DFT (PBEsol) predicts that a neutral Cl vacancy in RbLi2YCl6 (R-3) (40-atom cell) has a total spin moment per cell of 1 Bohr magnetons and a largest atomic spin magnetic moment of 0.135 Bohr magnetons.
r²SCAN+rVV10 gives the neutral H interstitial (H$_{\mathrm{i}}$) in NiMoF$_{6}$ (nickel molybdenum fluoride) (R$\bar{3}$, rhombohedral) (supercell of 32 atoms) a total spin moment per cell of 1 Bohr magnetons.